DFT results

- amorphous Si3N4 with 4.3×10¹⁴ cm⁻² NH2 and 4.3×10¹⁴ cm⁻² NH, reaction [C5H7O2]* + Hf(NO3)4 → NO3* + [C5H7O2]Hf(NO3)3 at a full inhibitor layer of acetylacetone (enol) (bound by Hacac + NH2* → C5H7O2* + NH3; 3.4 per nm²), 1.16 nm² surface unit cell: rev-vdW-DF2//r2SCAN+rVV10 (remark: not checked against measurements; its edge-sharing tetrahedra may be unusually reactive; one patch of a glass that a learned potential made; the slab has a lower form) reaction energy with the products still adsorbed, referenced to the separated reactants -0.48 eV, ΔE, separated reactants → separated products -0.60 eV
- AlCl2(ads) → AlCl(ads) + Cl(ads) on Al-terminated Al3Ta(110): r2SCAN+rVV10//rev-vdW-DF2 (remark: this method puts whole depositions too far uphill) ΔrE for separately adsorbed species 0.61 eV
- W(110) (clean surface), reaction HfCp2Me2 → Hf(C5H5)2Me* + Me* (HfCp2Me2 = bis(cyclopentadienyl)dimethylhafnium) at a full inhibitor layer of bis(dimethylamino)dimethylsilane (bound by SiMe2(NMe2)2 → SiC4H12N* + C2H6N*; 1.3 per nm²), less one molecule per cell,, 1.48 nm² surface unit cell: r2SCAN+rVV10 (remark: not checked against measurements) reaction energy with the products still adsorbed, referenced to the separated reactants -1.47 eV
- Si(100)-2×1:H, with a single H on every dimer atom, reaction PH3 → PH2* + H* (opening one of the surface's Si-Si bonds), 1.18 nm² surface unit cell: r2SCAN+rVV10 (remark: not checked against measurements) reaction energy with the products still adsorbed, referenced to the separated reactants -0.32 eV